DFT results

## interstitial O near the interface of amorphous SiO2 on amorphous InGaZnO4 (model 2), 1.9 Å into the amorphous SiO2 from interface 2, bonded to 1 O at charge +1, bonded to 1 In + 1 Si at charge -2
HISS results
remark: one site in one model; a metastable level in HSE06; includes a wider rearrangement of the stack; the defect moves or rebonds away from this site; not converged with the cell's size; the same calculation in HSE06 missed its lab check
0/-1 CTL referenced to the VBM of amorphous InGaZnO4: 2.23 eV
-1/-2 CTL referenced to the VBM of amorphous InGaZnO4: 1.60 eV

## O vacancy with 2 of its neighboring O swapped for 2 N, near the a-Al2O3/a-InGaZnO4 interface, 0.2 Å into the amorphous InGaZnO4 from interface 1
DFT (r2SCAN) results
remark: one site in one model; one charge is only metastable; involves a charge at which two N have bonded as N2 or its anion; the defect moves or rebonds away from this site; includes a wider rearrangement of the stack; an unsure charge correction; the same calculation in HSE06 missed its lab check
+3/+2 CTL referenced to the VBM of amorphous InGaZnO4: 2.17 eV
+3/0 CTL referenced to the VBM of amorphous InGaZnO4: 1.78 eV
+2/+1 CTL referenced to the VBM of amorphous InGaZnO4: 2.15 eV

## Al on Ga's site with added F near the interface of amorphous HfO2 on amorphous InGaZnO4, 2.9 Å into the amorphous InGaZnO4 from interface 1
TASK results
remark: one site in one model; a metastable level in HSE06; its depth differs with its charge; the same calculation in HSE06 missed its lab check
0/-1 CTL referenced to the VBM of amorphous InGaZnO4: 0.35 eV